{"compound": "half-Heusler YAuSn", "space_group": "F-43m", "system": "(100) surface", "method": "r²SCAN", "ionization potential [eV]": 3.73}
{"compound": "LiSrSb(210) surface", "space_group": "No. 62", "method": "r2SCAN+rVV10", "ionization potential [eV]": 4.02}
{"compound": "PbP2N4", "space_group": "Pna21", "system": "(110) surface", "method": "r2SCAN+rVV10", "ionization potential [eV]": 4.93}
{"compound": "LiSr3AlSb2Se2(113) surface", "space_group": "No. 10", "method": "r2SCAN+rVV10", "ionization potential [eV]": 3.97}
{"compound": "Zn2Ga2O5(10-10) surface", "space_group": "No. 194", "method": "r²SCAN", "ionization potential [eV]": 6.23}
{"compound": "LuWO4Cl(001) surface", "space_group": "No. 129", "method": "r²SCAN", "ionization potential [eV]": 8.45}
{"compound": "Lu2CdSe4(110) surface", "space_group": "No. 74", "method": "r2SCAN+rVV10", "ionization potential [eV]": 5.79}
{"compound": "CeZr2N4(130) surface", "space_group": "No. 63", "method": "r²SCAN", "ionization potential [eV]": 3.57}
{"compound": "Ac2SbN(001) surface", "space_group": "No. 129", "method": "r2SCAN+rVV10", "ionization potential [eV]": 3.48}
{"compound": "nickel pyrovanadate(010) surface", "space_group": "No. 14", "method": "r2SCAN+U", "ionization potential [eV]": 8.05}
{"compound": "Rb2BeZnP2(010) surface", "space_group": "No. 51", "method": "r²SCAN", "ionization potential [eV]": 2.82}
{"compound": "Hf3SnO7", "space_group": "P21/c", "system": "(100) surface", "method": "r²SCAN", "ionization potential [eV]": 5.83}
{"compound": "Ta2Co2GaSb(110) surface", "space_group": "No. 122", "system": "spin-unpolarized", "method": "r2SCAN+rVV10", "ionization potential [eV]": 4.48}
{"compound": "LiCuO2(010) surface", "space_group": "No. 59", "method": "r2SCAN+U+rVV10", "ionization potential [eV]": 6.43}
{"compound": "sodium dimolybdate(110) surface", "space_group": "No. 12", "method": "GGA-PBEsol", "ionization potential [eV]": 7.37}
{"compound": "Cs7Ca2H11", "space_group": "C2/m", "system": "(10-1) surface", "method": "r2SCAN+rVV10", "ionization potential [eV]": 3.78}